{"formula": "ordered La4SbTe2Se0.5S0.5", "sg": "C2/m, no. 12", "xc": "r2SCAN meta-GGA", "mean distance from Se to its 6 nearest neighbours [Å]": 3.103, "mean distance from S to its 6 nearest neighbours [Å]": 3.024}